Computed values

[r2SCAN] CaY2Cu2Al7 (space group No. 166): nearest neighbours (Cu–Al) = 2.53 Å, nearest neighbours (Al–Al) = 2.71 Å, nearest neighbours (Ca–Cu) = 3.19 Å, nearest neighbours (Y–Al) = 3.20 Å
[r2SCAN] Ba4Zn3In (space group I4/mmm): nearest neighbours (Ba–Zn) = 3.55 Å, nearest neighbours (Ba–In) = 3.61 Å
[r2SCAN] Sc6MnAl2 (space group No. 189): nearest neighbours (Sc–Mn) = 2.78 Å, nearest neighbours (Sc–Al) = 3.00 Å
[r²SCAN+rVV10] C32H16GeI2N8 (space group P-1): nearest neighbours (C–H) = 1.08 Å, nearest neighbours (C–N) = 1.32 Å, nearest neighbours (C–C) = 1.39 Å, nearest neighbours (Ge–N) = 1.96 Å, nearest neighbours (Ge–I) = 2.70 Å
[r²SCAN+rVV10] Hf2VTe6 (space group No. 12): nearest neighbours (V–Te) = 2.77 Å, nearest neighbours (Hf–Te) = 2.83 Å
[r2SCAN] PrSc3S6 (space group No. 11): nearest neighbours (Sc–S) = 2.51 Å, nearest neighbours (Pr–S) = 2.89 Å
[r2SCAN] ZrCo5P2 (space group No. 71): nearest neighbours (Co–P) = 2.13 Å, nearest neighbours (Zr–P) = 2.77 Å
[r²SCAN+rVV10] K2PtAs2Se6 (space group No. 147): nearest neighbours (As–Se) = 2.41 Å, nearest neighbours (Pt–Se) = 2.52 Å, nearest neighbours (K–As) = 3.29 Å